At the PET-OMat-S (machine-learned potential) level, Se1 Te1 Zn2 [R3m] shows a bulk modulus B_0 of 48 GPa.